Crystal	Symmetry	System	Functional	Remark	Result
amorphous multicomponent oxide with In, Ga and Zn cations in a mole ratio of 2:1:1	-	Zn atom (bonded to 4 O; 3.20 Å from the defect) at an O vacancy holding one H (charge -1; as H on metal; the missing O was bonded to 2 In and 1 Ga; nearest metals In at 2.0 Å, In at 2.1 Å, Ga at 2.1 Å, Zn at 2.7 Å and Zn at 3.2 Å)	HSE06 on r2SCAN geometries	such values missed their lab check; a learned potential made the glass; it may ionize in a larger cell; metals trap two of the electrons, and in HSE06 such forms are almost never as stable as charge +1	C_Q (e²qQ/h) of ⁶⁷Zn 34.6 MHz
silicon-doped diamond (Fd-3m, 1.56% of C sites substituted, 2.8×10²¹ cm⁻³)	-	periodic dopants in charge state q = 0, undoped lattice parameters from r2SCAN, w/o SOC	TASK on r2SCAN geometries	not checked against measurements	free-carrier-to-dopant ratio n_free/N_dop (carriers in host bands) 0.00
β-Si3N4(0001) covered with NH2 (6.0 nm⁻²) and NH (6.0 nm⁻²)	-	band of the N-H stretch of hydrogen-bonded NH2 bonded to Si (the higher in wavenumber of 2 such; one mode per cell) at the reacting site after the step N-HfCl(NH2)2* + NH3 → N-Hf(NH2)3* + HCl (earlier: HfCl4 binds at N-H and loses Cl as HCl, then NH3 replaces the grafted group's Cl with NH2, releasing HCl (twice)), computational cell 1.5 nm² in area	r2SCAN+rVV10	such values missed their lab check in r2SCAN+rVV10; the product may have lower forms; rough for a hydrogen-bonded group	anharmonic frequency (Morse estimate) 3154 cm⁻¹
monoclinic HfO2	-	Ca–vacancy defect pair (CaHf–VO), O site with Hf coordination number 3 and average bond distance 2.08 Å, supercell moment 1 μB for charge -1, 0 μB for charge -2, metastable atomic arrangement for charge -2	HSE	-	transition level ε(-1/-2) measured from the VBM 4.99 eV; transition level ε(-1/-2) measured down from the CBM 0.73 eV
Al3Sc	Pm-3m	Sc on Al's site at the coherent twin boundary on (111), a mirror twin, relative to its site in the bulk	PBEsol on rescaled r2SCAN geometries (VASP)	not checked against measurements	site energy ΔE with a coordination shell of 8 Al and 4 Sc, 0.0 Å from the central plane of the planar defect 0.020 eV; site energy ΔE with a coordination shell of 8 Al and 4 Sc, 2.3 Å from the central plane of the planar defect -0.075 eV
monoclinic ZrO2	-	Ca–Ti defect pair (CaZr–TiZr), charge -1, spin 1/2, about C1 symmetry, nucleus: O with 3 Zr at 2.05 to 2.18 Å, 2.76 Å from the atom with the most spin	HSE	this charge is never the stable one	¹⁷O principal hyperfine coupling constant (smallest in magnitude) 0.39 MHz; oxygen-17 hyperfine interaction tensor eigenvalue with the middle absolute value 0.45 MHz; principal component of A(¹⁷O) with the largest absolute value -8.50 MHz; core-polarization contribution to the ¹⁷O isotropic hyperfine coupling constant 2.31 MHz
amorphous In-Ga-Zn oxide (In:Ga:Zn = 4:1:1)	-	O atom (of a hydroxyl; neighbours In at 2.20 Å (which has 6 O), In at 2.32 Å (6 O); H at 0.980 Å; 0.98 Å from the defect) at interstitial H (charge -1; as a hydroxyl; nearest metals In at 2.5 Å, In at 2.7 Å, In at 2.8 Å, In at 3.2 Å and In at 3.3 Å)	LAK ΔSCF on r2SCAN geometries	a learned potential made the glass; metals trap two of the electrons, and in HSE06 such forms are almost never as stable as charge +1; includes a lasting rearrangement of the glass; without the cell's charged background, about 0.2 eV higher per unit of positive charge	E_B(O 1s) − ⟨E_B(O 1s, defect-free film)⟩ 0.66 eV
H at an interstitial site near the interface between (1-100)-oriented 4H-SiC and its SiO2 overlayer	-	1.8 Å into the 4H-SiC from interface 2, bonded to 1 Si at charge +1, bonded to 1 Si at charge -1	HISS	one site in one model; shallow levels aren't counted; includes a wider rearrangement of the stack; involves a charge that breaks a bond of the interface's own; the defect moves or rebonds away from this site	most stable defect charge state at the valence-band edge of 4H-SiC 1 e; stable defect charge in the n-type limit (E_F = E_CBM) of 4H-SiC -1 e
substitutional Au at the Σ5(310)[001] symmetric tilt grain boundary in fcc Cu	-	GB doped with 1 Au per 0.20 nm², tension along z (GB normal) at 0 K, ε_xx = ε_yy = 0, 40-site bicrystal, min. width 3.6 Å, inter-GB distance 12 Å, ε_zz referred to the undoped bicrystal length, σ_zz > 0 for tension	GGA-PBEsol	not fully relaxed	normal stress σ at a strain of 20.25% 13.1 GPa; normal stress σ at a strain of 21% 11.6 GPa
Al8 As7 Sb1	No. 216	Ir-for-Al substitution (IrAl), ordered alloy, 16e site, 3 As + 1 Sb neighbours at a mean 2.49 Å	DD-RSH-CAM	-	d_min(Ir–As), q = -1 2.40 Å; Ir off-site displacement, q = -1 0.22 Å
zinc-blende GaAs	No. 216	Os-for-Ga substitution (OsGa), most favourable atomic arrangement for each defect charge	HSE	-	transition level ε(+1/0) measured from the VBM 0.82 eV; linear pressure coefficient of ε(+1/0) − E_VBM -6 meV/GPa; pressure coefficient of the energy separation from the (+1/0) level up to the CBM 123 meV/GPa
amorphous multicomponent oxide with In, Ga and Zn cations in a mole ratio of 2:3:1	-	O atom (neighbours Ga at 1.86 Å (which has 5 O), Ga at 1.87 Å (4 O), Ga at 1.93 Å (5 O)), quenched structure 4, no defects, broadening of 1 eV, energy axis shifted so the ZnO peak matches experiment	LAK with a full core hole on r2SCAN geometries	not checked against measurements; a learned potential made the glass	O K-edge XANES peak height (absolute cross section, peak 1 of 2) 1.45 Mb; O K-edge XANES peak height (absolute cross section, 2nd of 2 peaks) 0.39 Mb
V2N	P-31m	interstitial Ta	r²SCAN	not checked against measurements; it pushes an atom of V off its site	E_sol(Ta) vs. bulk Ta 5.66 eV
fluorinated rutile SnO2(110), with 9.3 F per nm²	-	reaction Sn* + 4 F* + 3 SiI4(g) → Sn vacancy + SnFI3(g) + 3 SiFI3(g) at a top Sn atom (originally bonded to 5 O and 1 F), 1.29 nm² cell	r2SCAN+rVV10	this method missed its lab check on which materials etch; sensitive to the slab's thickness	energy of the overall reaction per atom removed 2.27 eV
Ag	No. 225	C hopping between interstitial positions	r2SCAN+rVV10 + harmonic transition-state theory on rescaled r2SCAN geometries and vibrations	the same calculation in r2SCAN missed its lab check on diffusivities	log₁₀[D(100 °C)/(m² s⁻¹)] -17.2; log₁₀[D(400 °C)/(m² s⁻¹)] -11.9; log₁₀[D(800 °C)/(m² s⁻¹)] -9.4; diffusion activation energy Q (from the slope of the Arrhenius plot at 400 °C) 0.88 eV; log10 of the diffusion pre-exponential factor D_0 (m²/s) at 400 °C -5.3
AlN(0001) with a 3:4 ratio of adsorbed F to top-layer Al	-	surface Al atom (bonded to 3 N and F; 1.8 Å below the adsorbate-free surface's top heavy atom) beside intact adsorbed InMe3, at a coverage of 1.00/nm²	r2SCAN+rVV10	the slab has an unscreened polarization field; partly dissociated, with a bond stretched by over 18%; at best metastable, as a reacted form is lower; a bond of the surface opens	shortest Al-N bond distance 1.86 Å; longest Al–N bond 1.92 Å; d_Al-F 1.93 Å
non-crystalline In-Zn oxide of metal composition In:Zn = 2:1	-	In atom (bonded to 4 O; to 5 O without the defect; 2.34 Å from the defect) at an O vacancy (charge +2; the missing O was bonded to 3 In; nearest metals In at 2.3 Å, In at 2.3 Å, In at 2.4 Å, Zn at 3.1 Å and In at 3.6 Å)	LAK on r2SCAN geometries	such values missed their lab check, which had only other elements; a learned potential made the glass	¹¹⁵In quadrupolar coupling constant C_Q 232 MHz
Pbcn TiO2 (100) slab model (α-PbO2 prototype, 6 cation layers, no substrate)	-	hkl in the 4.5 × 5.5 × 4.9 Å cell setting, 1 H2O/27 Å² adsorbed on each face	r2SCAN+rVV10	not checked against measurements	average Bader charge per cation in cation layer 1 from each surface, both sides averaged 2.30 e; average Bader charge per cation in cation layer 2 from each surface, both sides averaged 2.35 e; average Bader charge per cation in cation layer 3 from each surface, both sides averaged 2.35 e
threefold-coordinated Si with two O and one Ge neighbours near the SiO2/Ge(001) interface	-	1.1 Å into the amorphous SiO2 from interface 2, total charge 0, reaction: Si• + H2 → Si-H + H	HISS	one path at one site in one model; the dangling bond's spin starts on another atom; the bonds that change differ from those named; the released atom ends up bonded, not free; the same calculation in HSE06 missed its lab check	energy change from the isolated neutral dangling bond and gaseous H2 to the initial state -0.48 eV; energy of the transition state with respect to the neutral dangling bond plus free H2 1.02 eV; final-state energy relative to the isolated neutral dangling bond and gas-phase H2 -0.43 eV
amorphous In-Ga-Zn oxide (In:Ga:Zn = 1:4:1)	-	O atom (neighbours Ga at 1.81 Å (which has 4 O), Ga at 1.90 Å (3 O), Ga at 2.04 Å (5 O); 2.89 Å from the defect) at an O vacancy (charge 0; the missing O was bonded to 1 In and 2 Ga; nearest metals Ga at 1.3 Å, Ga at 1.6 Å, In at 2.2 Å, In at 3.4 Å and Ga at 3.4 Å), 1 eV broadening, energy scale calibrated to ZnO's measured peak	r2SCAN with a full core hole	not checked against measurements; a learned potential made the glass	O K-edge XANES peak height (absolute cross section, peak 1 of 3) 1.14 Mb; O K-edge XANES peak height (absolute cross section, 2nd of 3 peaks) 0.81 Mb; absolute height of the 3rd of 3 oxygen K-edge absorption peaks 0.65 Mb
a-Ta3N5	-	reaction Ta-N + CH3OH → Ta-OCH3 + H-N of one molecule with one Ta-N bond, for one 2.11 Å bond chosen for a low-energy transition state, attacked Ta bonded to 6 N, leaving N bonded to 4 Ta at 95°, 119° and 148° to that bond	rev-vdW-DF2 on r2SCAN+rVV10 geometries	the same calculation in r2SCAN+rVV10 missed its lab check on reaction energies; a learned potential made the glass; other bonds change too; the search is unsure in glasses with a metal; the attacked bond doesn't fully break	ΔE_r with respect to the isolated gas molecule and the empty glass host (exothermic if < 0) 0.57 eV
beryllium-doped InAlP2 (P-4m2) containing 6.8×10²⁰ cm⁻³ of substitutional Be_Al (6.25% of that sublattice)	-	ordered alloy, neutral dopants in a periodic supercell, undoped r2SCAN lattice parameters, without SOC	TASK on r2SCAN geometries	the same calculation in HSE06 missed its lab check	hole optical effective mass 0.660 m0; ω_p (unscreened) 1.19 eV
diamond-cubic Ge	Fd-3m	Au on Ge's site, at the measured lattice, charge +1, atom: Ge with 3 Ge at 2.42 to 2.47 Å and 1 Au at 2.48 Å, 2.5 Å from the defect	r²SCAN	the ground state's spin is unsure	ground-state Bader charge of Ge 0.17 e; change in Ge Bader charge relative to the perfect crystal 0.17 e
C-type Y2O3	-	Ag hopping between interstitial positions, path: the lowest for long-range travel, charge +1	GGA-PBEsol	a rival form or path lies close; not checked against measurements	migration volume ΔV_m = ∂E_m/∂P 1.2 Å^3; lowest slope of migration energy vs. tensile biaxial strain in the (001) plane among hop orientations -47 meV/%; highest slope of migration energy vs. tensile biaxial strain in the (001) plane among hop orientations 24 meV/%; minimum strain derivative of the migration barrier over orientations, uniaxial stress along [110] (tensile strain positive) -68 meV/%; maximum strain derivative of the migration barrier over orientations, uniaxial stress along [110] (tensile strain positive) 54 meV/%